DFT results

1. Pd7Au (No. 225), substitutional Li impurity at the Pd site (next to 2 Au and 10 Pd), 1 out of 28: rev-vdW-DF2 density of states within about 0.4 eV of the Fermi level 1.438 states/eV per atom
2. Ru2B3 (No. 194), substitutional P impurity at the B site (6-fold site), 1 out of 24: r2SCAN density of states within about 0.4 eV of the Fermi level 0.234 states/eV per atom
3. La8P4Se3 (No. 12): PBEsol elastic Debye temperature 277.9 K
4. Ta8Nb2C7S (No. 9), distant pair: r2SCAN shortest distance between the two S atoms 5.490 Å